Within WC, PdNi₂ in P6₃/mmc is found to have a density of states within about 0.2 eV of the Fermi energy of 1.983 states/eV per atom, an electron spin polarization in an energy window around EF of -70.75 % and a largest local magnetic moment (spin contribution) of 0.677 μB.